DFT results

At the r2SCAN shifted to the HSE06 gap + spin-orbit coupling level, monoclinic BiSrNaSe3 in No. 11 shows a long-wavelength limit of the optical refractive index n∞ of 2.86, a high-frequency relative permittivity of 8.17, a refractive index at a wavelength of 589 nm of 3.60, a long-wavelength refractive-index anisotropy of 0.188, a Δn(589 nm) of 0.651 and an E_onset (direct absorption, α = 1/μm) of 1.81 eV.
At the r2SCAN+rVV10 shifted to the HSE06 gap level, tetragonal ordered CsI0.2Br0.8 in No. 139 shows a long-wavelength limit of the optical refractive index n∞ of 1.64, a high-frequency relative permittivity of 2.68, a refractive index at a wavelength of 589 nm of 1.67, a long-wavelength refractive-index anisotropy of 0.000, a Δn(589 nm) of 0.000 and a νd of 34.
According to r2SCAN shifted to the HSE06 gap, triclinic NbAsO4 in No. 2 has a long-wavelength limit of the optical refractive index n∞ of 2.17, a high-frequency relative permittivity of 4.72, a refractive index at a wavelength of 589 nm of 2.26, a long-wavelength refractive-index anisotropy of 0.136, a Δn(589 nm) of 0.171 and a νd of 18.
According to r2SCAN+U shifted to the HSE06 gap, monoclinic OsPaFeO6 in No. 15 has a long-wavelength limit of the optical refractive index n∞ of 2.45, a high-frequency relative permittivity of 5.99, a refractive index at a wavelength of 589 nm of 2.66, a long-wavelength refractive-index anisotropy of 0.293, a Δn(589 nm) of 0.359 and an E_onset (direct absorption, α = 1/μm) of 2.74 eV.
At the r2SCAN shifted to the HSE06 gap level, monoclinic Ge2OF5 in No. 12 shows a long-wavelength limit of the optical refractive index n∞ of 1.65, a high-frequency relative permittivity of 2.72, a refractive index at a wavelength of 589 nm of 1.67, a long-wavelength refractive-index anisotropy of 0.036, a Δn(589 nm) of 0.038 and a νd of 47.
According to r2SCAN+rVV10 shifted to the HSE06 gap, monoclinic AuYS2 in No. 15 has a long-wavelength limit of the optical refractive index n∞ of 2.52, a high-frequency relative permittivity of 6.34, a refractive index at a wavelength of 589 nm of 2.72, a long-wavelength refractive-index anisotropy of 0.301, a Δn(589 nm) of 0.403 and an E_onset (direct absorption, α = 1/μm) of 2.66 eV.
According to r2SCAN shifted to the HSE06 gap, HgCd(CO3)2 in C2/c has a long-wavelength limit of the optical refractive index n∞ of 1.82, a high-frequency relative permittivity of 3.32, a refractive index at a wavelength of 589 nm of 1.86, a long-wavelength refractive-index anisotropy of 0.257, a Δn(589 nm) of 0.278 and a νd of 32.
According to r2SCAN shifted to the HSE06 gap, tetragonal HgNa5F8 in No. 82 has a long-wavelength limit of the optical refractive index n∞ of 1.74, a high-frequency relative permittivity of 3.01, a refractive index at a wavelength of 589 nm of 1.06, a long-wavelength refractive-index anisotropy of 0.283, a Δn(589 nm) of 0.027 and an E_onset (direct absorption, α = 1/μm) of 1.76 eV.
According to r2SCAN shifted to the HSE06 gap, InOF in Pbcm has a long-wavelength limit of the optical refractive index n∞ of 1.81, a high-frequency relative permittivity of 3.27, a refractive index at a wavelength of 589 nm of 1.85, a long-wavelength refractive-index anisotropy of 0.062, a Δn(589 nm) of 0.074 and a νd of 26.
According to r2SCAN+rVV10 shifted to the HSE06 gap, monoclinic IrNbSe4 in No. 8 has a long-wavelength limit of the optical refractive index n∞ of 3.85, a high-frequency relative permittivity of 14.8, a refractive index at a wavelength of 589 nm of 4.08, a long-wavelength refractive-index anisotropy of 0.987, a Δn(589 nm) of 0.554 and an E_onset (direct absorption, α = 1/μm) of 0.83 eV.
At the r2SCAN+U shifted to the HSE06 gap level, Li4NiNbO6 in C2 shows a long-wavelength limit of the optical refractive index n∞ of 2.15, a high-frequency relative permittivity of 4.62, a refractive index at a wavelength of 589 nm of 2.28, a long-wavelength refractive-index anisotropy of 0.256, a Δn(589 nm) of 0.316 and an E_onset (direct absorption, α = 1/μm) of 2.47 eV.
According to r2SCAN shifted to the HSE06 gap, monoclinic PtLa4O7 in No. 12 has a long-wavelength limit of the optical refractive index n∞ of 2.15, a high-frequency relative permittivity of 4.62, a refractive index at a wavelength of 589 nm of 2.21, a long-wavelength refractive-index anisotropy of 0.119, a Δn(589 nm) of 0.141 and an E_onset (direct absorption, α = 1/μm) of 3.75 eV.
At the r2SCAN+rVV10 shifted to the HSE06 gap level, rhombohedral GdK3Br3Cl3 in No. 146 shows a long-wavelength limit of the optical refractive index n∞ of 1.59, a high-frequency relative permittivity of 2.53, a refractive index at a wavelength of 589 nm of 1.61, a long-wavelength refractive-index anisotropy of 0.006, a Δn(589 nm) of 0.006 and a νd of 49.
According to r2SCAN+rVV10 shifted to the HSE06 gap, triclinic C18H12CuIN6S2 in No. 2 has a long-wavelength limit of the optical refractive index n∞ of 1.91, a high-frequency relative permittivity of 3.66, a refractive index at a wavelength of 589 nm of 2.01, a long-wavelength refractive-index anisotropy of 0.355, a Δn(589 nm) of 0.409 and an E_onset (direct absorption, α = 1/μm) of 2.02 eV.
At the r2SCAN+U shifted to the HSE06 gap level, triclinic V2NiTe2O10 in No. 2 shows a long-wavelength limit of the optical refractive index n∞ of 2.38, a high-frequency relative permittivity of 5.66, a refractive index at a wavelength of 589 nm of 2.52, a long-wavelength refractive-index anisotropy of 0.236, a Δn(589 nm) of 0.305 and a νd of 12.
According to r2SCAN+rVV10 shifted to the HSE06 gap, K2Pu2HfSe6 in C2/m has a long-wavelength limit of the optical refractive index n∞ of 2.35, a high-frequency relative permittivity of 5.50, a refractive index at a wavelength of 589 nm of 2.57, a long-wavelength refractive-index anisotropy of 0.321, a Δn(589 nm) of 0.529 and an E_onset (direct absorption, α = 1/μm) of 2.29 eV.
At the r2SCAN+rVV10 shifted to the HSE06 gap level, triclinic C10H8MnN14 in No. 2 shows a long-wavelength limit of the optical refractive index n∞ of 1.87, a high-frequency relative permittivity of 3.51, a refractive index at a wavelength of 589 nm of 1.94, a long-wavelength refractive-index anisotropy of 0.484, a Δn(589 nm) of 0.537 and a νd of 18.
According to r2SCAN+U shifted to the HSE06 gap, triclinic MoFeMg2O6 in No. 1 has a long-wavelength limit of the optical refractive index n∞ of 2.40, a high-frequency relative permittivity of 5.76, a refractive index at a wavelength of 589 nm of 2.14, a long-wavelength refractive-index anisotropy of 0.199, a Δn(589 nm) of 0.631 and an E_onset (direct absorption, α = 1/μm) of 1.46 eV.
According to r2SCAN+U shifted to the HSE06 gap, U2Np3O10 in P-1 has a long-wavelength limit of the optical refractive index n∞ of 2.40, a high-frequency relative permittivity of 5.77, a refractive index at a wavelength of 589 nm of 2.99, a long-wavelength refractive-index anisotropy of 0.173, a Δn(589 nm) of 0.846 and an E_onset (direct absorption, α = 1/μm) of 2.00 eV.
According to r2SCAN+rVV10 shifted to the HSE06 gap, monoclinic AuHgRb2Cl6 in No. 12 has a long-wavelength limit of the optical refractive index n∞ of 2.01, a high-frequency relative permittivity of 4.04, a refractive index at a wavelength of 589 nm of 1.93, a long-wavelength refractive-index anisotropy of 0.222, a Δn(589 nm) of 0.079 and an E_onset (direct absorption, α = 1/μm) of 1.49 eV.
At the r2SCAN shifted to the HSE06 gap level, orthorhombic ZnTlP3O9 in No. 57 shows a long-wavelength limit of the optical refractive index n∞ of 1.67, a high-frequency relative permittivity of 2.80, a refractive index at a wavelength of 589 nm of 1.69, a long-wavelength refractive-index anisotropy of 0.007, a Δn(589 nm) of 0.009 and a νd of 50.
According to r2SCAN+rVV10 shifted to the HSE06 gap, triclinic C20H32CdN4O6S2 in No. 2 has a long-wavelength limit of the optical refractive index n∞ of 1.73, a high-frequency relative permittivity of 2.98, a refractive index at a wavelength of 589 nm of 1.77, a long-wavelength refractive-index anisotropy of 0.255, a Δn(589 nm) of 0.311 and a νd of 24.
At the r2SCAN+U+rVV10 shifted to the HSE06 gap level, triclinic Mn2F7 in No. 2 shows a long-wavelength limit of the optical refractive index n∞ of 1.63, a high-frequency relative permittivity of 2.66, a refractive index at a wavelength of 589 nm of 1.66, a long-wavelength refractive-index anisotropy of 0.163, a Δn(589 nm) of 0.177 and a νd of 28.
According to r2SCAN+rVV10 shifted to the HSE06 gap, triclinic C15H17N3O in No. 2 has a long-wavelength limit of the optical refractive index n∞ of 1.81, a high-frequency relative permittivity of 3.28, a refractive index at a wavelength of 589 nm of 1.88, a long-wavelength refractive-index anisotropy of 0.340, a Δn(589 nm) of 0.406 and a νd of 16.
According to r2SCAN+rVV10 shifted to the HSE06 gap, monoclinic NpRb3Sb2Te6 in No. 12 has a long-wavelength limit of the optical refractive index n∞ of 3.02, a high-frequency relative permittivity of 9.14, a refractive index at a wavelength of 589 nm of 3.87, a long-wavelength refractive-index anisotropy of 0.363, a Δn(589 nm) of 0.977 and an E_onset (direct absorption, α = 1/μm) of 2.16 eV.
At the r2SCAN+rVV10 shifted to the HSE06 gap level, monoclinic C16H14Br2CuN2O4 in No. 15 shows a long-wavelength limit of the optical refractive index n∞ of 1.87, a high-frequency relative permittivity of 3.49, a refractive index at a wavelength of 589 nm of 1.94, a long-wavelength refractive-index anisotropy of 0.432, a Δn(589 nm) of 0.481 and an E_onset (direct absorption, α = 1/μm) of 2.76 eV.
According to r2SCAN shifted to the HSE06 gap, orthorhombic UKSbO6 in No. 46 has a long-wavelength limit of the optical refractive index n∞ of 1.88, a high-frequency relative permittivity of 3.55, a refractive index at a wavelength of 589 nm of 1.94, a long-wavelength refractive-index anisotropy of 0.051, a Δn(589 nm) of 0.067 and a νd of 21.
At the r2SCAN+rVV10 shifted to the HSE06 gap level, triclinic C6H12O2 in No. 2 shows a long-wavelength limit of the optical refractive index n∞ of 1.54, a high-frequency relative permittivity of 2.36, a refractive index at a wavelength of 589 nm of 1.55, a long-wavelength refractive-index anisotropy of 0.080, a Δn(589 nm) of 0.084 and a νd of 71.
At the r2SCAN+rVV10 shifted to the HSE06 gap level, orthorhombic IrF4 in No. 64 shows a long-wavelength limit of the optical refractive index n∞ of 2.09, a high-frequency relative permittivity of 4.36, a refractive index at a wavelength of 589 nm of 1.99, a long-wavelength refractive-index anisotropy of 0.288, a Δn(589 nm) of 0.381 and an E_onset (direct absorption, α = 1/μm) of 1.84 eV.
At the r2SCAN shifted to the HSE06 gap level, monoclinic CdScO5As in No. 15 shows a long-wavelength limit of the optical refractive index n∞ of 1.88, a high-frequency relative permittivity of 3.53, a refractive index at a wavelength of 589 nm of 1.91, a long-wavelength refractive-index anisotropy of 0.098, a Δn(589 nm) of 0.106 and a νd of 35.
At the r2SCAN+rVV10 shifted to the HSE06 gap level, monoclinic IrRb2Cl4F2 in No. 12 shows a long-wavelength limit of the optical refractive index n∞ of 1.81, a high-frequency relative permittivity of 3.28, a refractive index at a wavelength of 589 nm of 1.63, a long-wavelength refractive-index anisotropy of 0.136, a Δn(589 nm) of 0.371 and an E_onset (direct absorption, α = 1/μm) of 1.79 eV.
At the r2SCAN+U shifted to the HSE06 gap level, monoclinic AmFe2CaO6 in No. 4 shows a long-wavelength limit of the optical refractive index n∞ of 2.35, a high-frequency relative permittivity of 5.51, a refractive index at a wavelength of 589 nm of 2.61, a long-wavelength refractive-index anisotropy of 0.109, a Δn(589 nm) of 0.152 and an E_onset (direct absorption, α = 1/μm) of 2.25 eV.